First-principles data

| crystal | space group | case | functional | remark | result |
|---|---|---|---|---|---|
| Al3Cu2Sn | Fmm2, orthorhombic | - | PET-OMat-S (machine-learned potential) | - | volume 16.4 Å³/atom |
| Ba3GeO2S3 | Cmm2, orthorhombic | - | DD-RSH-CAM | - | calculated band gap 4.49 eV |
| V3W2 | I4/mmm | - | PET-OMat-S (machine-learned potential) | without LO-TO splitting | highest zone-center phonon frequency 288 cm-1 |
| BiLaO6Ru | P312, trigonal | - | OFR2 | doubtful | mean electron effective mass 1.16 m_e |
| B2Nb4SbSn | P-6m2, hexagonal | - | SevenNet-l3i5 (machine-learned potential) | without LO-TO splitting | highest zone-center phonon frequency 517 cm-1 |
| Hf2S3Se | Pm, monoclinic | -2.25% biaxial strain in the (100) plane | HSE06+D3 | - | volume 22.6 Å³/atom |
| Ir2Sn2Zn | P-3m1, trigonal | - | HSE06 | without LO-TO splitting | highest zone-center phonon frequency 198 cm-1 |
| Be2H6Ru | Fm-3m, cubic | - | PBEsol | - | formation energy 0.03 eV/atom |